Calculated properties

Compound; Space group; System; Functional; Remark; Result
AuSi; No. 63; -; DFT-r2SCAN; -; "EFG tensor eigenvalue Vzz for Si 2.83 ×10²¹ V/m²; ηQ(Si) 0.68"
V6InGe; No. 200; -; DFT-r2SCAN; -; "N_3d(EF) of V in states/(eV·V atom) 0.99; N_5s(EF) of In in states/(eV·In atom) 0.020; N_5p(EF) of In in states/(eV·In atom) 0.33; N_4s(EF) of Ge in states/(eV·Ge atom) 0.026; N_4p(EF) of Ge in states/(eV·Ge atom) 0.16"
C17H14O6; P-1; -; r2SCAN+rVV10 shifted to the HSE06 gap; -; "absorption threshold for vertical transitions at α = 1 μm⁻¹ 3.44 eV; computed blueshift of the absorption onset from the bandgap 0.38 eV; absorption threshold for vertical transitions at α = 10 μm⁻¹ 3.47 eV; α at 589 nm (direct transitions only) 0.00 per μm; photovoltaic efficiency limit of a 0.5 μm film from direct optical transitions 1.6 %"
HfNb2Au; No. 99; -; DFT-r2SCAN; -; "imaginary dielectric function ε2 (interband only) at 0.5 eV 112; imaginary dielectric function ε2 (interband only) at 0.75 eV 72; imaginary dielectric function ε2 (interband only) at 1 eV 45; imaginary dielectric function ε2 (interband only) at 1.25 eV 34; imaginary dielectric function ε2 (interband only) at 1.5 eV 28; imaginary dielectric function ε2 (interband only) at 2 eV 22"
Fe6RhIr; No. 123; -; DFT-r2SCAN; -; "450 nm reflectance 53 %; 550 nm reflectance 57 %; 633 nm reflectance 57 %; 650 nm reflectance 57 %"
TmZnAl; No. 194; -; DFT-r2SCAN; -; "number of electrons in occupied 5d states per Tm atom 2.4; occupied Tm 5d band center relative to the Fermi level -2.09 eV; number of electrons in occupied 3d states per Zn atom 9.9; occupied Zn 3d band center relative to the Fermi level -7.39 eV; number of electrons in occupied 3p states per Al atom 2.8; occupied Al 3p band center relative to the Fermi level -2.27 eV"
Zr2V4Sn3C3; C2/c; -; DFT-r2SCAN; -; "avg. Bader vol. (Zr) 13.3 Å3; avg. Bader vol. (V) 10.3 Å3; avg. Bader vol. (Sn) 24.9 Å3; avg. Bader vol. (C) 12.8 Å3"
Lu2PbAt2; No. 164; -; r2SCAN+rVV10; -; energy separation between the two highest valence bands 0.00 eV
Y3FeSn3; No. 12; -; DFT-r2SCAN; -; "number of electrons in occupied 5p states per Sn atom 3.1; occupied Sn 5p band center relative to the Fermi level -2.50 eV"
ErCoGa; No. 62; -; DFT-r2SCAN; -; "EFG tensor eigenvalue Vzz for Co 2.65 ×10²¹ V/m²; ηQ(Co) 0.41; unsigned quadrupole coupling constant (QCC) of Co 26.9 MHz; highest ν_NQR(Co) 5.67 MHz; EFG tensor eigenvalue Vzz for Ga 5.00 ×10²¹ V/m²; ηQ(Ga) 0.13"
K2NaZnF6; No. 225; -; DFT-HSE06; -; computed band-gap energy 0.68 eV
Zr2Rh2In3; No. 12; -; DFT-r2SCAN; -; ΔHf -0.58 eV/atom
D022 NbAl3; I4/mmm; -; DFT-r2SCAN; -; "imaginary dielectric function ε2 (interband only) at 0.5 eV 8.2; imaginary dielectric function ε2 (interband only) at 0.75 eV 11; imaginary dielectric function ε2 (interband only) at 1 eV 12; imaginary dielectric function ε2 (interband only) at 1.25 eV 12; imaginary dielectric function ε2 (interband only) at 1.5 eV 13; imaginary dielectric function ε2 (interband only) at 2 eV 29"
Sr2NiPd3Sb4; No. 115; -; DFT-r2SCAN; -; "optical absorption per unit volume of a small spherical particle in water between 400 and 700 nm 28 μm²/μm³; optical absorption per unit volume of a small spherical particle in water between 700 and 1350 nm 7.2 μm²/μm³"
EuZnSn; No. 62; -; DFT-r2SCAN; -; computed band-gap energy 0.00 eV
ZrRhPtGa; No. 119; -; DFT-r2SCAN; -; "shortest Rh–Ga bond length 2.79 Å; shortest Zr–Pt bond length 2.79 Å; shortest Zr–Rh bond length 2.79 Å"
Y5AuIn4; P4/mmm; -; DFT-r2SCAN; -; "resistivity–mean free path product along the worst axis 20.7 ×10⁻¹⁶ Ω m²; spin polarization P of the electric current -5 %"
CsHgCdF6; No. 12; -; DFT-r2SCAN; -; "EFG tensor eigenvalue Vzz for Cs -9.02 ×10²¹ V/m²; ηQ(Cs) 0.05; unsigned quadrupole coupling constant (QCC) of Cs 0.748 MHz; highest ν_NQR(Cs) 0.160 MHz"
Zr4SnSbN2; No. 187; Sb-121 Moessbauer spectrometry; DFT-r2SCAN; -; "Sb isomer shift relative to InSb 0.83 mm/s; electric quadrupole interaction parameter eQV_zz for antimony 5.26 mm/s; EFG tensor eigenvalue Vzz for Sb -12.0 ×10²¹ V/m²; ηQ(Sb) 0.00"
CrCo4Al5; No. 123; -; DFT-r2SCAN; metallic, and in good metals electrons carry most of the heat; "bulk modulus divided by modulus of rigidity 1.35; compressional wave velocity 7.15 km s⁻¹; shear wave velocity 4.36 km s⁻¹; mean sound velocity vm 4.82 km s⁻¹; Debye temperature (ΘD) 626 K; minimum lattice contribution to the thermal conductivity 1.7 W m⁻¹ K⁻¹"
La3Ru2Zn4; No. 12; -; DFT-r2SCAN; -; "elastic constant C44 19.2 GPa; elastic constant C55 24.6 GPa; elastic constant C66 18.3 GPa; elastic constant C15 -11.7 GPa; elastic constant C25 -7.6 GPa; elastic constant C35 -7.1 GPa"
TiIrGa; P-62m; -; DFT-r2SCAN; -; "elastic constant C11 355 GPa; elastic constant C12 188 GPa; elastic constant C13 112 GPa; elastic constant C33 302 GPa; elastic constant C44 90.6 GPa"
Sc2AgAu; P4/mmm; -; DFT-r2SCAN; -; electronic DOS at the Fermi energy 0.66 per eV per atom
calciolangbeinite (K2Ca2(SO4)3); No. 19; -; DFT-r2SCAN; -; ΔHf -2.26 eV/atom